First-principles data

HSE06 run on a Ga vacancy near the interface of HfO2 on GaAs(110), 5.0 Å into the GaAs from interface 2, the lower (110) face of GaAs against HfO2, at a site bonded to 4 As (remark: one site in one model; one charge is only metastable; the defect moves or rebonds away from this site; this method missed its lab check) finished: Et − Ev (+3/+1), GaAs = -0.10 eV, trap depth below the GaAs conduction band edge, +3/+1 transition = 1.35 eV, +3/+1 CTL referenced to the VBM of amorphous HfO2 = 3.07 eV, EC − Et (+3/+1, a-HfO2) = 2.49 eV, Et − Ev (+2/+1), GaAs = -0.41 eV, trap depth below the GaAs conduction band edge, +2/+1 transition = 1.66 eV
r2SCAN run on a-Ga-Zn-O (cation ratio Ga:Zn = 1:2), Zn atom (bonded to 4 O at 1.93 to 2.06 Å), defect-free, quenched sample 4 (remark: such values missed their lab check; a learned potential made the glass; the sign means little, as η is near 1) finished: ⁶⁷Zn quadrupolar coupling constant C_Q = -17.3 MHz, EFG asymmetry parameter η = 0.97
HSE06 on r2SCAN geometries run on amorphous Ga2O3, O atom (bonded to 4 Ga; 3.67 Å from the defect) at interstitial H (charge -1; as a hydroxyl; nearest metals Ga at 2.4 Å, Ga at 2.5 Å, Ga at 2.7 Å, Ga at 3.3 Å and Ga at 3.3 Å) (remark: such values missed their lab check; a learned potential made the glass; metals trap two of the electrons; includes a lasting rearrangement of the glass; the sign means little, as η is near 1) finished: oxygen-17 quadrupolar coupling C_Q = 1.91 MHz
rev-vdW-DF2//r2SCAN+rVV10 run on initially bare Al(100), after adsorbing 18.9 S per nm², removal of one surface atom as Al(g), 1.27 nm² cell (remark: not checked against measurements; a rebuilt layer, which a real surface needn't reach; an upper bound) finished: energy cost of removal at the easiest site found, with any ligands abstracted from the surface = 5.09 eV
HSE06 run on ordered Ga0.5Al0.5Sb [P-4m2], carbon dopant on an antimony site, an ordered alloy finished: minimum C–Al interatomic distance in charge state -1 = 2.03 Å, C off-site displacement, q = -1 = 0.04 Å
r2SCAN on r2SCAN+rVV10 geometries run on Si0.5Ge0.5(100)-(2×1), with one Cl on each dimer atom, surface Cl atom (bonded to Si; 1.2 Å below the adsorbate-free surface's top heavy atom) beside intact adsorbed pyridine, coverage 0.82 per nm² (remark: one random arrangement of the alloy; a bond of the surface opens) finished: ground-state partial charge on Cl from Bader analysis = -0.74 e, Bader atomic charge q(Cl) in the core-hole final state, hole charge counted = -0.07 e
LAK ΔSCF on r2SCAN geometries run on a-Ga-Zn-O (cation ratio Ga:Zn = 1:5), O atom (of a hydroxyl; neighbours Zn at 2.01 Å (which has 4 O), Zn at 2.05 Å (4 O), Zn at 2.16 Å (4 O); H at 1.002 Å; 1.0 Å from the defect) at interstitial H (charge +1; as a hydroxyl; nearest metals Zn at 2.3 Å, Zn at 2.3 Å, Zn at 2.4 Å, Zn at 2.6 Å and Zn at 2.9 Å) (remark: a learned potential made the glass; without the cell's charged background, about 0.2 eV higher per unit of positive charge) finished: O 1s core-level binding energy shift relative to the O average in the defect-free film = 1.53 eV
LDA run on rutile TiO2 with 4 Zn for Ti and 8 Sb for Ti in 12 formula units, lowest arrangement found, stress-free, space group P42/mnm, the ideal rutile cell's axes a ≤ b (remark: the same calculation in r2SCAN+rVV10 missed its lab check; undoped rutile TiO2 comes out much too soft) finished: ω_soft (E ∥ a) = 179 1/cm, soft-mode frequency along the b axis = 179 1/cm, wavenumber of the soft transverse optical phonon polarised along c = 453 1/cm, Δε_soft/ε_ion along a = 0.24, b-axis soft-mode contribution normalized to the b-axis ionic dielectric constant = 0.24, proportion of the ionic dielectric response along c arising from the soft phonon = 0.86
r2SCAN run on a-Ga-Zn-O (cation ratio Ga:Zn = 1:1), 10 non-hydroxyl O atoms (those within 4 Å of the defect) at interstitial H (charge -1; as a hydroxyl; nearest metals Zn at 2.4 Å, Zn at 2.5 Å, Ga at 2.6 Å, Ga at 2.8 Å and Zn at 3.0 Å) (remark: not checked against measurements; a learned potential made the glass; metals trap two of the electrons; includes a lasting rearrangement of the glass; without the cell's charged background, about 0.2 eV higher per unit of positive charge) finished: mean initial-state O 1s core-level shift (CLS) in binding energy vs. the same atoms without the defect = -0.20 eV
r2SCAN run on amorphous In-Ga-Zn oxide (In:Ga:Zn = 3:2:1), O atom (bonded to 2 Ga and 1 Zn at 1.83 to 2.06 Å), defect-free, quenched sample 7 (remark: such values missed their lab check; a learned potential made the glass; the sign means little, as η is near 1) finished: oxygen-17 quadrupolar coupling C_Q = 3.38 MHz, EFG asymmetry parameter η = 0.98
r2SCAN run on alpha-germanium, carbon–antimony defect pair (C_Ge–Sb_Ge), at the measured lattice, charge +1, C3v symmetry, local vibrational mode: the highest of 2, 2-fold degenerate finished: ¹²C→¹³C isotope shift of the harmonic frequency for the defect's C atom = -19.0 1/cm
rev-vdW-DF2 run on the reaction Rh(CH2CHCH2)(CO)2* → Rh(CH2CHCH)(CO)2* + H* on Al/Rh-terminated RhAl(110) precovered with 4.0 C2H5 per nm², 1.01 nm² cell (remark: the barrier may be too high, as the path starts above the reactants' lowest state; the layer rearranges into a higher form than its reference, and a lower one may exist) finished: breaking C-H bond distance at the TS = 1.70 Å, ν‡ (magnitude of the imaginary frequency, fixed slab) = 758 1/cm, Bader charge on the adsorbate in the transition state (net) = -1.17 e, ZPVE correction to the forward barrier height = -0.18 eV